Ta substituting for Ni at the coincidence interface of NiAl(110) with bcc Ta(110) (one solute atom per 0.70 nm², matched at 2:3 surface cells, rotated by 0°, Ta strained by 0.1% and 0.1%) was studied in r²SCAN (remark: not checked against measurements; an idealized interface, with no sites tried inside the Ta), where its minimum segregation energy over all sites, relative to a substitutional site in bulk NiAl (negative if bound) equals -1.21 eV. Co-for-Al substitution at the Σ9 (221)[1-10] STGB of CsCl-type NiAl (one solute atom per 0.74 nm²) was studied in GGA-PBEsol (remark: not checked against measurements), where its minimum segregation energy over all sites, relative to a substitutional site in bulk NiAl (negative if bound) equals -0.29 eV. Within r²SCAN, S substituting for Ni at the coincidence interface of NiAl(110) with N-terminated wurtzite AlN(000-1) (substituting on the most open Ni site, one solute atom per 0.93 nm², matched at 8:11 surface cells, rotated by 12.4°, AlN strained by 3.7% and -2.7%) (remark: not checked against measurements; an idealized interface, with no sites tried inside the AlN) is found to have a solute segregation energy, referenced to a substitutional site in bulk NiAl (negative values favour segregation) of -1.78 eV. Sn on the Ni site at the coincidence interface between NiAl(110) and O-terminated α-quartz SiO2(0001) (substituting for Ni 1.6 Å from the interface plane, one solute atom per 1.74 nm², matched at 15:8 surface cells, rotated by 30°, SiO2 strained by 2.9% and 0.8%) was studied in r²SCAN (remark: not checked against measurements; an idealized interface, with no sites tried inside the SiO2; the partner has distorted), where its solute segregation energy, referenced to a substitutional site in bulk NiAl (negative values favour segregation) equals -4.43 eV. Within RPBE, Co substituting for Al at the coincidence interface of NiAl(110) with Ta-terminated WC-type TaN(0001) (one solute atom per 1.51 nm², matched at 13:20 surface cells, rotated by 16.1°, TaN strained by 1.5% and -0.6%) (remark: not checked against measurements; an idealized interface, with no sites tried inside the TaN) is found to have a minimum segregation energy over all sites, relative to a substitutional site in bulk NiAl (negative if bound) of -0.94 eV.